wurtzite-phase Al0.75Sc0.25N in which 4.17% vacancies on the cation sublattice are compensated by 4.17% vacancies on the nitrogen sublattice, no applied stress, one SQS realization with cell contents Al34Sc12N46 | HSE (remark: the same calculation in r2SCAN+rVV10 missed its lab check) | kt2 (electromechanical coupling): 27.0 %
wurtzite AlN with Hf on 6.25% of the cation sites and compensating vacancies on 2.08% of the cation sites, (0001) film at +3% biaxial strain, one quasi-random Al44Hf3N48 cell | r2SCAN+rVV10 (remark: this method missed its lab check) | kt2 (electromechanical coupling): 22.3 %